Computed values

| formula | case | method | remark | result |
|---|---|---|---|---|
| a-SiO$_{2}$ with an OH site density of 4.1 sites/nm² | reaction Ru(acac)2(CO)2 → Ru(acac)2(CO)* + CO (Ru(acac)2(CO)2 = bis(acetylacetonato)dicarbonylruthenium), 1.45 nm² cell | r2SCAN+rVV10 | one patch of a glass that a learned potential made; the slab has a lower form | partial charge of the reacting O atom at the transition state from Bader analysis -1.50 e; partial charge of the reacting Ru atom at the transition state from Bader analysis 1.37 e; partial charge of the reacting C atom at the transition state from Bader analysis 1.17 e |
| a-Al$_{2}$O$_{3}$ with an OH site density of 7.2 sites/nm² | reaction Mo(MeCp)(CO)2(NO) → Mo(MeCp)(CO)(NO)* + CO (Mo(MeCp)(CO)2(NO) = dicarbonyl(methylcyclopentadienyl)(nitrosyl)molybdenum) at a full inhibitor layer of acetic acid (bound by AcOH + OH* → C2H3O2* + H2O; 5.4 per nm²), less one molecule per cell,, 1.11 nm² cell | r2SCAN+rVV10 | one patch of a glass that a learned potential made; the reference layer relaxed to a lower form; the slab has a lower form | partial charge of the reacting O atom at the transition state from Bader analysis -1.68 e; partial charge of the reacting Mo atom at the transition state from Bader analysis 1.58 e; partial charge of the reacting C atom at the transition state from Bader analysis 1.01 e |